Simulation summary

Formula, Space group, Method, Theoretical electronic band gap [eV]
triclinic HfMoO4, P-1, r²SCAN+U, 2.69
Mg2ZnO3, Cmc21, GW (G0W0 from HSE06), 5.78